DFT results

compound, space group, case, method, ionization potential [eV]
Cl2O2Pb2Zn, "C2/m, no. 12", "2D form, 1-layer", DFT-HSE06, 6.5
CsGaHg2Se4 (001), "I222, no. 23", 13.7 Å thick film, HISS, 6.5
MgS3Sr2 (10-10), "P-3m1, no. 164", 7.0 Å thick film, TASK, 4.8
S3Sb2, "P-1, no. 2", "2D form, 1-layer", MVS, 6.0
LaO4V (100), "P4/nbm, no. 125", 11.5 Å thick film, HISS, 8.7
MgBe2Se3, Cc, "(010) surface, 5.8 Å film", DFT-r2SCAN, 5.9
Ge2Si (10-10), "P-3m1, no. 164", 3.4 Å thick hydrogen-passivated film, DFT-r2SCAN, 5.3
BeZnS2, Pmc21, "(010) surface, 12.5 Å film", DFT (LDA), 6.2
CdHg2STe2, Imm2, "(100) surface, 4.5 Å film", DFT-r2SCAN, 5.3
CdSnO3, R3c, "(11-20) surface, 8.3 Å film", DFT-HSE06, 7.4
CGe2Si5 (010), "Cm, no. 8", 3.7 Å thick film, DFT-HSE06, 5.0
AgBiF4 (101), "P4/mmm, no. 123", 9.8 Å thick film, vdW-DF3-opt2, 6.7